With GGA-PBEsol, we obtain for Co₅TaTi₆ (Immm) an incompressibility of 177 GPa.
With PET-MAD-S 1.6 (machine-learned potential), we obtain for Os₂TaMg (P4/mmm) an incompressibility of 171 GPa.
Calculations on GaInBP₃ (Cm) with PET-OMAD-S+D3(BJ) (machine-learned potential) yield an incompressibility of 98 GPa.
With HSE06 hybrid DFT, we obtain for CaCsHClF (Pmmm) an incompressibility of 30 GPa.
With EAM (force field), we obtain for Co₂Zr₃Mg (P4/mmm) an incompressibility of 113 GPa.
Calculations on Co₈Si (I4/mmm) with GGA-PBEsol yield an incompressibility of 240 GPa.
Calculations on Zn₃IrNi₂La₃ (P-6) with PET-OMat-S (machine-learned potential) yield an incompressibility of 76 GPa.
Calculations on Au₂Pd₅V (I4/mmm) with PET-OMat-S (machine-learned potential) yield an incompressibility of 160 GPa.
With DFT-LDA, we obtain for NiMnCaP₂ (I-4m2) an incompressibility of 113 GPa.
Calculations on HfLaSbO₆ (P312) with SevenNet-l3i5 (machine-learned potential) yield an incompressibility of 125 GPa.
With HSE06 hybrid DFT, we obtain for hexagonal La₂O₃ an incompressibility of 123 GPa. Measurements on La2O3 (P-3m1) find a bulk modulus of 113 GPa (A-type hexagonal).
With GGA-PBEsol, we obtain for Ga₂MoNb₂ (P4/mbm) an incompressibility of 196 GPa.